Computed values

zinc-blende GeSi (space group F-43m), Pd on Ge's site / r2SCAN with HSE06 band edges (remark: unreliable, as a larger cell changes the relaxation energy greatly) / mean phonon energy (hole capture at charge -1) 33 meV